DFT results

PbI2 (P63/mmc), (0001) surface | r2SCAN+rVV10 | surface energy γ 0.10 J/m^2
(103)-oriented AlOsRe₄WV₃ surface (#139) | DFT-r2SCAN | surface energy γ 3.58 J/m^2
(230)-oriented AlZnMgNaTe₄ surface (#7) | DFT-r2SCAN | surface energy γ 0.28 J/m^2
Ac2MgTiS6 (P21/c), (11-2) surface | r2SCAN+rVV10 | surface energy γ 0.78 J/m^2
(001)-oriented GeSiB₅ surface (#5) | DFT-PBEsol | surface energy γ 2.42 J/m^2
(201)-oriented Zn₃Ni₂La surface (#62), no spin | DFT-r2SCAN | surface energy γ 1.15 J/m^2
(100)-oriented ZnMo₆P surface (#200) | DFT-r2SCAN | surface energy γ 2.66 J/m^2
(012)-oriented Sn₂SeS surface (#26) | r2SCAN+rVV10 | surface energy γ 0.38 J/m^2
RbMoReO7 (Cmc21), (110) surface | r2SCAN+U+rVV10 | surface energy γ 0.53 J/m^2
(010)-oriented TiScN surface (#65) | DFT-r2SCAN | surface energy γ 2.07 J/m^2
(001)-oriented SnInAgSe₂S₂ surface (#74) | r2SCAN+rVV10 (remark: may be polar) | surface energy γ 0.60 J/m^2
Nb3Ni2Si (Fd-3m), (331) surface, no spin | DFT-PBEsol | surface energy γ 2.78 J/m^2